DFT results

CsRbCaCl₄ in I4mm, tetragonal
functional: PBEsol
volume: 33 Å³ per atom

YAgSeTe in Cmm2, orthorhombic, neutral Se vacancy defect, vs. pure elements, 32 atoms/cell
functional: optB88-vdW
remark: doubtful: it includes the strain energy of another functional's geometry
E_form: 2.6 eV

BeLa3LuS7 in P63, Sb substituting for S (site 1 of 3), 1 in 14
functional: HSE06
theoretical largest gap near E_F: 0.979 eV
theoretical E_LUMO − E_HOMO: 0.000 eV
net spin magnetic moment per cell: 1 μB
maximum spin magnetic moment on a single atom: 0.471 μB

AuAg₂In(112̄0) slab in P3̄m1, trigonal, d_slab = 9.1 Å
functional: HSE06
theoretical band gap: 0.0 eV

HfNbN₂ in P6̄m2, hexagonal, substitutional C on the N site (next to 3 Hf and 3 Nb), site fraction 1/24
functional: r²SCAN+SOC
near-Fermi-level density of states (DOS, window half-width ≈ 0.4 eV): 0.277 states/eV per atom

Y₈C₂BiSb₃ in Amm2, orthorhombic
functional: HSEsol+SOC
near-Fermi-level density of states (DOS, window half-width ≈ 0.4 eV): 0.624 states/eV per atom

Ti₂TaPt₃ in Imma, orthorhombic, substitutional Nb on the Ti site (next to 8 Pt, 2 Ta and 2 Ti), site fraction 1/12
functional: r2SCAN
substitutional energy: 0.5 eV

SrLaAsS in R3m
functional: HSE06
theoretical band gap: 1.3 eV

zinc-blende GaAs in F-43m, Cu substituting for Ga, 1 in 16
functional: PBEsol
substitutional energy: 1.7 eV

RbLiPdF6 in P312, neutral H interstitial, 27-atom cell
functional: HSE06
theoretical largest gap near E_F: 3.049 eV
theoretical E_LUMO − E_HOMO: 3.049 eV
net spin magnetic moment per cell: 1 μB
maximum spin magnetic moment on a single atom: 0.645 μB

Zr2AgIn in P4/mmm
functional: PET-MAD-S 1.6 (machine-learned potential)
Hill shear modulus: 34.64 GPa
Hill-averaged Young's modulus: 92.58 GPa
elastic modulus C11: 120.6 GPa
elastic modulus C12: 78.83 GPa
elastic modulus C13: 82.50 GPa
elastic modulus C33: 119.9 GPa

Au3InGaSb, (100) film, about 8 Å thick (on the ordered crystal's own axes), with Cd for the outermost In
functional: r2SCAN
near-Fermi-level density of states (DOS, window half-width ≈ 0.2 eV): 0.235 states/eV per atom

SrMgAu₂Ga₂ in P3̄m1, trigonal, substitutional Sn on the Mg site, site fraction 1/9
functional: HSE06
near-Fermi-level density of states (DOS, window half-width ≈ 0.4 eV): 0.331 states/eV per atom

Ta₃Al(001) slab in Cmcm, orthorhombic, d_slab = 7.0 Å
functional: r2SCAN
workfunction: 4.8 eV

BaPt₂CuGa₄ in R3̄m, rhombohedral
functional: PET-OMAD-S (machine-learned potential)
elastic modulus C11: 141.2 GPa
elastic modulus C12: 88.03 GPa
elastic modulus C13: 41.78 GPa
elastic modulus C33: 99.54 GPa
elastic modulus C44: 12.75 GPa

HgTl2SnI4 in C2/m, (010) surface, 9.3 Å film
functional: HSE12s
ionization potential: 5.9 eV

AgCuF6 in R-3
functional: r2SCAN
remark: without LO-TO splitting
ω_max(Γ): 514 1/cm

GaAl₂BAs₄ in R3m, rhombohedral, substitutional Si on the Ga site, site fraction 1/4
functional: PET-OMat-S (machine-learned potential)
substitutional energy: 0.9 eV

CaLa₃Pt₂ in Pmc2₁, orthorhombic
functional: r2SCAN
length of lattice vector a: 4.997 Å
b-axis lattice constant: 9.152 Å
c lattice constant: 7.502 Å

In₃GaAl₄N₈ in Pm, monoclinic, neutral In self-interstitial, supercell of 32 atoms
functional: DD-r²SCANH
remark: doubtful
net spin magnetic moment per cell: 0.250 μB
maximum spin magnetic moment on a single atom: 0.020 μB

Cu2InGaO4 in Imm2, S substituting for O (site 4 of 4), 1 in 16
functional: SevenNet-0+D3(BJ) (machine-learned potential)
substitutional energy: 2.2 eV

PtPdAgB in R3m, rhombohedral
functional: PBEsol
elastic modulus C13: 148.4 GPa
elastic modulus C33: 229.5 GPa
elastic modulus C44: 51.28 GPa
isotropic Poisson ratio (VRH): 0.397
longitudinal sound velocity v_l (polycrystalline): 3.955 km/s
speed of sound (shear waves, polycrystal): 1.637 km/s

MoRu₃Al₂(110) slab in P4/mmm, tetragonal, d_slab = 4.2 Å
functional: HSE06
near-Fermi-level density of states (DOS, window half-width ≈ 0.2 eV): 0.618 states/eV per atom

CaCuPd₃Zn₂ in Fmm2, orthorhombic
functional: PBEsol
near-Fermi-level density of states (DOS, window half-width ≈ 0.4 eV): 0.362 states/eV per atom
energy of mixing ΔE_mix (reference states: CaCu₄Zn₂ and CaPd₄Zn₂, both in space group I4/mmm): -34.24 meV atom⁻¹